DFT results

Compound  Symmetry  Theory  Remark  Formation energy [eV/atom]
Ga5AlSb6  Cm  r²SCAN  doubtful: it includes the strain energy of another functional's geometry  -0.23
Be9MgGa2  P-62m  PBEsol  -  0.33
orthorhombic MoAl2  Cmmm  SevenNet-l3i5 (machine-learned potential)  -  -0.22
monoclinic YScTaNbO8  P2  PBEsol  -  -3.27
Al6AsP2Sb3  Cm  PET-MAD-S 1.6+D3(BJ) (machine-learned potential)  -  -0.37
rhombohedral InScO3  R32  PBEsol  -  -2.62
trigonal MoSi4C5  P3m1  LAK  doubtful: it includes the strain energy of another functional's geometry  -0.04
tetragonal NbMoV8Si6  I-42m  PET-MAD-S 1.6 (machine-learned potential)  -  -0.56